DFT results

Within DFT-r2SCAN, Ti occupying an Al site at the coincidence-site-lattice Σ9 (221)[1-10] symmetric tilt boundary in CsCl-type NiAl (substituting for Al 0.2 Å from the boundary plane, one solute atom per 0.74 nm²) (remark: not checked against measurements) is found to have a bulk-to-segregation-site energy difference for the solute, substitutional in bulk NiAl as reference (negative = exothermic segregation) of -0.09 eV. the Si_Ni substitutional defect at the coincidence interface between NiAl(110) and O-terminated SiO2(0001) (α-quartz) (substituting on the most compressed Ni site, one solute atom per 1.74 nm², matched at 15:8 surface cells, rotated by 30°, SiO2 strained by 2.9% and 0.8%) was studied in DFT-r2SCAN (remark: not checked against measurements; an idealized interface, with no sites tried inside the SiO2; the partner has distorted), where its bulk-to-segregation-site energy difference for the solute, substitutional in bulk NiAl as reference (negative = exothermic segregation) equals -1.46 eV.